According to PBEsol, TaSi₃C₄ [Amm2] has a formation energy per atom of 0.04 eV atom⁻¹.

According to r2SCAN, Ta₂Cu₂C [R-3m] has a cell volume per atom of 13.5 Å3/atom.